DFT-HSE06 gives O vacancy in the vicinity of the a-HfO$_{2}$/a-La$_{2}$O$_{3}$ interface (0.5 Å into the amorphous HfO2 from interface 1, total charge 0, reaction: the O vacancy + H2 → 2 H on its cations) (remark: one path at one site in one model; may include a change elsewhere in the stack; not checked against measurements) an energy of the final state relative to the neutral site alone and H2 in the gas of -1.72 eV. HSE06+D3(BJ) predicts that a regular Al-O bond near the interface of amorphous Al$_{2}$O$_{3}$ on SnO(001) (0.4 Å into the amorphous Al2O3 from interface 1, total charge 0, reaction: Al-O + H2 → Al-H + H-O) (remark: one path at one site in one model; an end point may not be fully relaxed; may include a change elsewhere in the stack; the products have a lower arrangement; not checked against measurements) has an energy of the final state relative to the neutral site alone and H2 in the gas of 0.76 eV. DFT-HSE06 predicts that an O vacancy near the interface of amorphous Hf0.5Zr0.5O2 on amorphous SiO2 (5.4 Å into the amorphous SiO2 from interface 1, total charge 0, reaction: Si-Si + H2 → Si-H + H-Si) (remark: one path at one site in one model; the products have a lower arrangement; not checked against measurements) has an energy of the final state relative to the neutral site alone and H2 in the gas of 1.60 eV.